| compound | symmetry | system | theory | result |
|---|---|---|---|---|
| Zr3HfS8 | P-4m2 | - | PBEsol | formation energy -1.4 eV/atom |
| Ca3In | Fm-3m | +2% biaxial strain in the (001) plane, other dimensions held | r2SCAN | mean distance to the nearest neighbour 3.532 Å; shortest distance from Ca to its first shell of neighbours 3.532 Å; longest distance from Ca to its first shell of neighbours 3.532 Å |